DFT results

Task: estimate the r²SCAN ΔSCF on r²SCAN+rVV10 geometries result for a surface Al atom (bonded to 3 O, and to C of the adsorbate; 0.5 Å above the adsorbate-free surface's top heavy atom) beside reacted AlMe2(OiPr) (split into C4H10AlO (on Al and O) and CH3 (on Al)) on clean α-Al2O3(0001) (coverage 0.73 per nm²) (remark: its lab check passed, but had no case like this; its calibration, in a metal, may not carry over; other products may be lower).
Answer: Al 2p3/2 XPS binding energy referred to the vacuum level of the surface before adsorption and calibrated to a single measured peak 78.08 eV